Within r2SCAN+rVV10//rev-vdW-DF2, CH2CHCHCH* + O* -> CH2CHCCH* + OH* on Rh (100) (remark: the same calculation in rev-vdW-DF2 missed its lab check) is found to have an activation barrier from the separately adsorbed reactants of 1.37 eV.

a single Mn adatom on Au(111) under 1.5% of biaxial compression was studied in r2SCAN+rVV10 (remark: this method missed its lab check on metal adatoms), where its adsorption energy from the free atom (negative if bound) equals -2.795 eV.

Within optB86b-vdW, ZrSSe(S-Zr-Se)/ZrSe2, halfway between AbC AcB and AbC BaC, ZrSSe on top and its atoms listed from the bottom (registry given bottom first, anions in caps, strained to a shared lattice constant a) (remark: not checked against measurements; sensitive to the choice of valence shells) is found to have an energy relative to AbC AcB stacking of 11.90 meV per unit cell and an interlayer spacing between the facing atomic planes of 3.118 Å.

the surface reaction CoH(PF3)4(a) → CoH(PF3)3(a) + PF3(a) on Si-terminated CoSi2(111) with Co preadsorbed at 6.1 atoms nm⁻² (supercell area of 1.49 nm²) was studied in harmonic transition-state theory on optB88-vdW//rev-vdW-DF2 (remark: the same calculation in rev-vdW-DF2 missed its lab check on clean surfaces' barriers; an adsorbed state may be short-lived; the program warned about an electronic state; no saddle, as the path falls straight to the products; may be too fast, as any rise to the separated fragments isn't counted; further bonds break past the saddle), where its log10 of the forward rate constant in s⁻¹ (200 °C) equals 9.4, its log10 of the forward rate constant in s⁻¹ (300 °C) equals 9.6 and its log10 of the forward rate constant in s⁻¹ (400 °C) equals 9.7.

Within B3LYP-D4/C-PCM, the first transition state in the aqueous cleavage of the Si-O bond of SiF-O at a corner of the cube Si8O12, whose other corners bear H (a cluster model of SiO2) by F⁻ (3 further explicit waters, etchant at 1 mol/L, associative path; at this point: Si-F forms) is found to have a Si-O distance (bond to the leaving group) of 1.619 Å, a magnitude of the imaginary frequency of 166 cm-1, a Si-F distance (forming bond) of 2.302 Å and an angle between the forming bond and the bond to the leaving group of 80 degrees.

Within HSE06, a fluorine–lanthanum defect pair (F_O–La_Hf) in hafnon (HfSiO4) (charge -1, spin 1/2, about Cs symmetry, nucleus: O with 1 Si at 1.65 Å and 2 Hf at 2.08 to 2.27 Å, 1.65 Å from the atom with the most spin, mean of 2 alike) (remark: this charge is never the stable one) is found to have an isotropic ¹⁷O hyperfine coupling a of -57.3 MHz, an axial ¹⁷O hyperfine coupling b (A∥ = a + 2b) of -8.30 MHz, a quadrupole coupling eQVzz/h of ¹⁷O of 3.14 MHz, a field-gradient asymmetry η of 0.82, a net spin on the atom (in its Voronoi cell) of 0.060 electrons and a net s spin on the atom (in its PAW sphere) of 0.006 electrons.

an orthorhombic (Pca2_1) Hf0.5Zr0.5O2(001) ferroelectric capacitor with O-terminated RuO2(100) electrodes at zero bias (8 cation planes thick, ordered alloy, rutile RuO2 strained to fit the film, abrupt single-domain model, polarization counted from cubic fluorite, with 1/2 O removed and 1/2 F added for each outermost cation at its top interface, polarized toward the top interface, at the interface that the polarization points away from) was studied in r2SCAN+rVV10 (remark: not checked against measurements; an electrode reconstructed; the film reconstructed here), where its areal density of contacts from the film's Zr to the electrode's O equals 5.0 per nm², its shortest length of contacts from the film's Zr to the electrode's O equals 2.14 Å, its mean length of contacts from the film's Zr to the electrode's O equals 2.32 Å, its areal density of contacts from the film's Zr to the electrode's Ru equals 7.6 per nm², its shortest length of contacts from the film's Zr to the electrode's Ru equals 2.93 Å and its mean length of contacts from the film's Zr to the electrode's Ru equals 3.36 Å.

neutral Si–Ge bond hydrolysis in Si(GeH3)(SiH3)(OH)–GeH3 (SiGe cluster model) in water (direct reaction in pure water with 3 more waters included explicitly, no intermediate adduct) was studied in ωB97M-V/SMD//B3LYP-D4 (remark: this method missed its lab check), where its Gibbs energy of the reactant complex relative to the separated reactants (25 °C) equals 14.2 kJ/mol, its Gibbs energy of the first transition state relative to the separated reactants (Si-O forms, Si-Ge breaks and 2 H transfers, 25 °C) equals 89.9 kJ/mol, its Gibbs energy of the intermediate relative to the separated reactants (with the bond broken and a new group on the center, 25 °C) equals 71.8 kJ/mol, its Gibbs energy of the second transition state relative to the separated reactants (2 H transfers, 25 °C) equals 77.5 kJ/mol and its Gibbs energy of the product complex relative to the separated reactants (25 °C) equals -62.0 kJ/mol.

A surface O atom (bonded to 5 La; 3.3 Å below the adsorbate-free surface's top heavy atom) beside reacted HCOOH (split into CHO2 (on La) and H (on O)) on hydroxylated hexagonal La2O3(0001) (10.0 OH/nm²) (surface concentration Γ = 0.83 nm⁻²) was studied in HSE06 ΔSCF on r2SCAN+rVV10 geometries (remark: its lab check passed, but had no case like this; one of several forms of this termination; the surface is metastable, as it has a lower form; other products may be lower; a little less sure, as it converged slowly), where its core-level O 1s binding energy (from the vacuum level of the adsorbate-free surface, calibrated to one measured line) equals 531.71 eV.

the gas-phase protolysis Sc(OH)Cl2 + H2O → Sc(OH)2Cl + HCl was studied in CCSD(T)//ωB97X-D3(BJ) (remark: the same calculation in ωB97M-V missed its lab check on transition metals' reaction enthalpies), where its reaction enthalpy at 298 K equals 33.8 kJ/mol.

A zinc interstitial defect in IrO2 [P4_2/mnm, No. 136] was studied in PBEsol on r2SCAN geometries (remark: not checked against measurements), where its solution energy (against bulk Zn) equals 2.32 eV.

Within LAK with a full core hole on r2SCAN geometries, an O atom (neighbours Zn at 1.95 Å (which has 4 O), Ga at 1.97 Å (4 O), Zn at 2.00 Å (4 O), Ga at 2.01 Å (4 O); 2.06 Å from the defect) at an O vacancy (charge +2; the missing O was bonded to 1 Ga and 2 Zn; nearest metals Ga at 1.8 Å, Zn at 2.1 Å, Zn at 2.2 Å, Ga at 3.2 Å and Zn at 3.5 Å) in gallium zinc oxide (amorphous, 1 Ga per 1 Zn) (remark: such values missed their lab check; a learned potential made the glass) is found to have a shift of the onset of the O K-edge absorption (relative to the same atom without the defect) of 1.13 eV and a shift of the centroid of the O K-edge absorption (relative to the same atom without the defect) of -0.08 eV.